Task: estimate the r²SCAN+rVV10 result for trigonal ZnAg2C2O6 (P-3, no. 147) (remark: doubtful).
Answer: m_h* (harmonic average over directions) 2.052 m0

Q: What does GGA-PBEsol give for tetragonal silver thioaluminate (P42/m, no. 84)?
A: The m_h* (harmonic average over directions) is 0.793 m0, the isotropic shear modulus μ (Hill approximation) is 5.81 GPa, the Young's modulus E in the Hill approximation is 14.56 GPa, the elastic tensor component C11 is 15.66 GPa and the elastic tensor component C12 is 0.38 GPa.

Task: estimate the r2SCAN meta-GGA result for orthorhombic barium silicide (+2.4% biaxial strain in the (100) plane).
Answer: m_h* (harmonic average over directions) 0.547 m0, E_strain 6.164 meV/atom and mean biaxial stress (tension positive) 1.419 GPa

Q: What does AM05 give for cubic LaAlF6 (Fm-3m, no. 225) (+1% uniaxial strain along [110]) (remark: doubtful)?
A: The m_h* (harmonic average over directions) is 5.491 m0.